Crystal; Symmetry; Case; Functional; Remark; Result
α-cristobalite SiO2(101) (4.9 single silanols per nm²) with adsorbed OCH3; -; associative (non-dissociative) adsorption at 0.61 nm⁻²; r2SCAN+rVV10; -; "shortest H-bond distance r(H···O), surface-donated 1.76 Å; largest Δr(C–H) upon adsorption 0.007 Å; largest Δr(C–O) upon adsorption -0.004 Å"
low-density amorphous InGaZnO4 (5.53 g/cm³); -; "Zn atom (bonded to 4 O; 2.38 Å from the defect) at an O vacancy holding two H (charge +2; as one H on metal and a hydroxyl; the missing O was bonded to 1 In and 2 Ga; nearest metals Ga at 1.7 Å, In at 2.2 Å, Ga at 2.5 Å, Zn at 3.0 Å and Ga at 3.5 Å)"; r2SCAN; "not checked against measurements; a learned potential made the glass; without the cell's charged background, about 0.2 eV higher per unit of positive charge; with the core hole its sign may differ"; "Zn 1s BE shift (initial state only) vs. mean Zn BE of the defect-free film 0.32 eV; Zn 1s binding energy shift without final-state effects, relative to the same atom in the absence of the defect 0.59 eV"
NH on the 0.25 ML fcc-O (2×2) precovered Ir(111) surface; -; associative (non-dissociative) adsorption at 0.98 nm⁻²; RPBE; -; minimum N-Ir distance between adsorbate N and surface Ir 2.00 Å
gas-phase reaction ZrF3(OH) → ZrF3 + OH; -; -; ωB97M-V//PBE0-D3(BJ); not checked against measurements; "ΔH_diss(298 K) of the bond 538.8 kJ/mol; Gibbs energy change on reaction at 298 K and 1 bar 496 kJ/mol; Gibbs energy change on reaction at 500 K and 1 bar 468 kJ/mol; Gibbs energy change on reaction at 700 K and 1 bar 440 kJ/mol"
c-BAs; -; Ge on the As site (GeAs), q = -1; HSE06; -; isotropic on-site force constant of Ge 19.6 eV/Å²
Mo; Im-3m, No. 229; vacancy-mediated Mn diffusion on the Mo sublattice, path: the lowest for long-range travel; r2SCAN; -; diffusion energy barrier 1.45 eV
interfacial Th in the Ir(111)/Ti-TiN(111) coincidence interface (Ti-terminated TiN); -; on the most strongly compressed Ir site, 1.02 nm²/solute, 16:13 matched surface cells, rotated 13.9°, TiN strained by 0.8%/0.8%; r2SCAN; "not checked against measurements; an idealized interface, with no sites tried inside the TiN"; E_seg relative to a substitutional site in bulk Ir (negative if bound) -0.01 eV
4H-SiC; -; P-F pair (PSi–FC), charge-state-specific ground-state geometry; HSE06; not checked against measurements; "Ω_rel for q = +2 with E_F at the valence-band maximum 3.8 Å3; relaxation volume (charge state +2, electron reservoir at the CBM) 4.6 Å3; gradient of formation energy against tensile biaxial strain, (001) plane, charge +2, p-type limit (E_F at VBM) -192 meV/%; rate of change of the formation energy with uniaxial-stress tensile strain along [100], q = +2, Fermi energy at the valence band edge, lowest value over orientations -135 meV/%; max. dE_f/dε over orientations (uniaxial stress ∥ [100], tensile ε > 0, q = +2, E_F = E_VBM) -39 meV/%"
adlayer of tmeda on Ni/Si-terminated NiSi(010) (axes b < a < c); -; 1.73 nm² cell, tmeda: tetramethylethylenediamine; r2SCAN+rVV10//rev-vdW-DF2; not checked against measurements; "integral adsorption energy per adsorbate at 0.6 nm⁻² (negative if bound) -2.34 eV; integral adsorption energy per adsorbate at 1.2 nm⁻² (negative if bound) -2.00 eV; integral adsorption energy per adsorbate at 1.7 nm⁻² (negative if bound) -1.66 eV; integral adsorption energy per adsorbate at 2.3 nm⁻² (negative if bound) -1.31 eV"
H-terminated Si(100)-(2×1) (one H per dimer atom); -; "etch step (*Si)2(*SiH)CH + HCl(g) → (*Si)(*SiH)CH2 + *SiCl (HCl breaking the C-Si back bond; C in place of the reacting Si atom), simulation box with 1.18 nm² in-plane area"; transition-state theory on r2SCAN+rVV10; this method missed its lab check on barriers; "base-10 logarithm of the reaction rate in s⁻¹ per unoccupied site, starting from the gaseous reactant at 1 Torr and 25 °C -14.7; base-10 logarithm of the reaction rate in s⁻¹ per unoccupied site, starting from the gaseous reactant at 1 Torr and 250 °C -7.1; base-10 logarithm of the reaction rate in s⁻¹ per unoccupied site, starting from the gaseous reactant at 1 Torr and 600 °C -3.0; log10 of the rate constant in s⁻¹ for reaction from the adsorbed state at 25 °C -8.8; log10 of the rate constant in s⁻¹ for reaction from the adsorbed state at 250 °C 0.1"
AsH3 on p(2×2)-O/Ru(0001), 0.25 ML O in hcp hollows; -; associative (non-dissociative) adsorption at 0.99 nm⁻²; r2SCAN+rVV10; at best metastable, as a reacted form is lower in r2SCAN+rVV10; "minimum As-Ru distance between adsorbate As and surface Ru 2.44 Å; largest Δr(As–H) upon adsorption -0.011 Å"
monoclinic HfO2; P21/c, No. 14; O-H pair (O_i–H_i), charge +1, at a 3-fold site of O, C1 symmetry, local vibrational mode: the 3rd highest of 4, mainly a stretch of O-O; r2SCAN; its lab check passed, but had no case like this; "harmonic wavenumber shift Δν on substituting ¹⁸O for ¹⁶O at the defect's oxygen site -24.8 1/cm; harmonic ¹⁶O → ¹⁸O isotope shift for an O atom 1.49 Å from the defect O atom -24.4 1/cm"
gas-phase dissociative ionization e⁻ + GeH3(SiMe3) → GeH3⁺ + SiMe3 + 2 e⁻; -; -; CCSD(T)//ωB97X-D3(BJ); not checked against measurements; 0 K thermochemical limit for the reaction 11.24 eV
amorphous In-Ga-Zn oxide (In:Ga:Zn = 1:4:1); -; "Ga atom (neighbours O at 1.90, 1.94, 1.99 and 2.03 Å; nearest metal In at 3.03 Å; 1.85 Å from the defect) with the most spin in its sphere at an O vacancy (charge +1; the missing O was bonded to 2 Ga; nearest metals Ga at 1.9 Å, Ga at 2.4 Å, Zn at 2.7 Å, Ga at 2.9 Å and Zn at 3.0 Å)"; r2SCAN; "not checked against measurements; a learned potential made the glass; this method's Ga and In couplings were 30 to 70% too small in two measured radicals; the isotropic part lacks core polarization; this form is never the stable one in HSE06"; "Ga-69 isotropic HFCC 2421 MHz; ⁶⁹Ga hyperfine tensor principal component with the smallest absolute value 2362 MHz; ⁶⁹Ga hyperfine principal value (intermediate in magnitude) 2364 MHz; largest-magnitude principal component of the gallium-69 hyperfine interaction 2536 MHz"
beta-Si3N4 (0001) surface, 6.0 NH2/nm² + 6.0 NH/nm²; -; "reaction N-BCl2* + NH3 + NH3 → N-BCl(NH2)* + NH3·HCl (co-reactant's ligand exchange; following N-H* + BCl3 → N-BCl2* + HCl; the grafted B is bonded to one NH of the surface), slab model with a 1.50 nm² lateral cell"; HSE06-D3(BJ)//r2SCAN+rVV10; not checked against measurements; "adsorption energy of both molecules together, before reaction, negative if bound -1.36 eV; reaction energy ΔE, separated reactants → adsorbed products (before desorption) -1.51 eV"
aqueous cleavage of the B-O bond of [B(OH)3-OSiH3]⁻ (a cluster model of borosilicate glass) by water; -; 3 further explicit waters, in pure water, dissociative path; ωB97M-V/SMD//B3LYP-D4; this method missed its lab check; "effective activation Gibbs energy at 25 °C (maximum rise above the lowest preceding minimum, reactants included) 41.7 kJ/mol; base-10 logarithm of the per-bond Eyring rate (s⁻¹) in neat water at 25 °C 5.5"